## AlAs(110) slab, otherwise clean, reaction CH3* + H* → CH4(g) (recombinative desorption) at two bonded surface atoms (Al-CH3 and As-H), cell area 1.36 nm²
r2SCAN+rVV10 results
remark: charges from the smooth valence density
effective Bader charge at the TS geometry of the As atom taking part in the reaction: -1.42 e
effective Bader charge at the TS geometry of the Al atom taking part in the reaction: 2.05 e
effective Bader charge at the TS geometry of the H atom taking part in the reaction: -0.09 e
effective Bader charge at the TS geometry of the C atom taking part in the reaction: -0.55 e